Calculated properties

compound, case, method, remark, result
bare monoclinic HfO2(-111), "surface O atom (bonded to 3 Hf, and to Ta of the adsorbate; 1.0 Å below the adsorbate-free surface's top heavy atom; one of 2 alike) beside reacted TaF5 (split into F4Ta (on Hf and O) and F (on Hf)), coverage 0.76 per nm²", r2SCAN on r2SCAN+rVV10 geometries, other products may be lower, "initial-state Bader charge of O (no core hole) -1.34 e; QTAIM charge of O in the presence of the core hole, including the hole's charge -0.82 e; initial-state O 1s CLS range over like atoms (max − min) 0.12 eV"
a-Ga-Zn-O (cation ratio Ga:Zn = 5:1), "O atom (bonded to 3 Ga; 3.18 Å from the defect) at interstitial H (charge +1; as a hydroxyl; nearest metals Ga at 2.4 Å, Ga at 2.5 Å, Ga at 2.9 Å, Ga at 3.1 Å and Zn at 3.3 Å)", HSE06 on r2SCAN geometries, such values missed their lab check; a learned potential made the glass, electric quadrupole coupling constant C_Q of the O-17 nucleus 4.61 MHz